First-principles data

At the r2SCAN on r2SCAN+rVV10 geometries level, a free-standing (-111) slab of monoclinic (P21/c) HfO2 with 6 cation layers (bare, doped with 2 Lu for Hf and 1 O vacancy per 44 Å² cell, dopants in the second cation layer) (remark: not checked against measurements) shows a solution energy (taking up bixbyite Lu2O3 and giving off monoclinic HfO2) of 0.596 eV per Lu and a doping-induced change in the vacuum level difference (dopant-side surface minus opposite surface) of -0.17 eV.